Compound; System; Method; Remark; Rh–C distance in the transition state, breaking bond [Å]; Magnitude of the imaginary vibrational wavenumber at the saddle point, slab kept rigid [cm^-1]; net QTAIM charge on the adsorbate in the transition state [e]; ΔZPE‡ (forward) [eV]
reaction Rh(MeCp)(chd)* → Rh(MeCp)* + chd* on Rh(211); chd: 1,3-cyclohexadiene; rev-vdW-DF2; DFT didn't follow the whole path; 2.13; 95; -0.06; -0.02